a Ge dangling bond (backed by three Ge) with added Cl near the interface of Al2O3 on Ge(001), 0.3 Å into the Ge from interface 1, the upper (001) face of Ge against Al2O3
functional: HISS
remark: one site in one model; shallow levels aren't counted; a lower structure may be missing; the passivant also bonds to other atoms
Fermi-level-independent charge state within the band gap of Ge: 0.00 e

Ge3≡Ge• center with its central Ge replaced by P near the interface between HfO2 and Ge(001), 0.6 Å into the Ge from interface 2, the lower (001) face of Ge against HfO2
functional: r²SCAN
remark: one site in one model; shallow levels aren't counted; includes a wider rearrangement of the stack
Fermi-level-independent charge state within the band gap of Ge: 0.00 e

interstitial O near the Ge(001)/GeO2 interface, 7.6 Å into the Ge from interface 1, bonded to 2 Ge at charge 0
functional: TASK
remark: one site in one model; shallow levels aren't counted
Fermi-level-independent charge state within the band gap of Ge: 0.00 e